Computed values

Compound  Symmetry  Method  Result
Y4ThAs5  Immm  r2SCAN  phonon-limited resistivity at room temperature along the most conductive direction (r2SCAN) 20.82 μΩ-cm
InSb2Te4  R-3m  r2SCAN  phonon-limited resistivity at room temperature along the most conductive direction (r2SCAN) 220.74 μΩ-cm
Nd<sub>5</sub>GeSe<sub>4</sub>  No. 87  r2SCAN  phonon-limited resistivity at room temperature along the most conductive direction (r2SCAN) 24.08 μΩ-cm
ZnRh<sub>4</sub>Si<sub>2</sub>  No. 123  r2SCAN  phonon-limited resistivity at room temperature along the most conductive direction (r2SCAN) 4.77 μΩ-cm
IrKSi  No. 129  r2SCAN  phonon-limited resistivity at room temperature along the most conductive direction (r2SCAN) 23.30 μΩ-cm; ρ<sub>max</sub>/ρ<sub>min</sub> over crystal directions in r2SCAN 4.22; ρ<sub>ph</sub>(77 K) from Ziman's formula with r2SCAN 5.61 μΩ-cm; r2SCAN relative temperature coefficient of the electron-phonon resistivity, d(ln ρ)/dT, at room temperature 0.363 % per K; electron transport lifetime τ<sub>tr</sub> at room temperature (Drude model, r2SCAN) 35.3 fs; ħω_p (r²SCAN) 2.11 eV
ZrHf<sub>3</sub>N<sub>2</sub>  No. 12  r2SCAN  phonon-limited resistivity at room temperature along the most conductive direction (r2SCAN) 52.86 μΩ-cm
Zn<sub>3</sub>RuSc<sub>2</sub>  No. 166  r2SCAN  phonon-limited resistivity at room temperature along the most conductive direction (r2SCAN) 21.54 μΩ-cm; ρ<sub>max</sub>/ρ<sub>min</sub> over crystal directions in r2SCAN 1.62; ρ<sub>ph</sub>(77 K) from Ziman's formula with r2SCAN 4.02 μΩ-cm; r2SCAN relative temperature coefficient of the electron-phonon resistivity, d(ln ρ)/dT, at room temperature 0.359 % per K; electron transport lifetime τ<sub>tr</sub> at room temperature (Drude model, r2SCAN) 9.4 fs; ħω_p (r²SCAN) 4.59 eV
Hf8C2N3  C2/m  r2SCAN  phonon-limited resistivity at room temperature along the most conductive direction (r2SCAN) 40.75 μΩ-cm
Ga<sub>2</sub>ZnMg  No. 62  r2SCAN  phonon-limited resistivity at room temperature along the most conductive direction (r2SCAN) 13.66 μΩ-cm
Y<sub>8</sub>As<sub>3</sub>S<sub>4</sub>  No. 12  r2SCAN  phonon-limited resistivity at room temperature along the most conductive direction (r2SCAN) 43.61 μΩ-cm
CuPdCa<sub>2</sub>  No. 11  r2SCAN  phonon-limited resistivity at room temperature along the most conductive direction (r2SCAN) 5.71 μΩ-cm
Ti<sub>2</sub>CN  No. 166  r2SCAN  phonon-limited resistivity at room temperature along the most conductive direction (r2SCAN) 12.73 μΩ-cm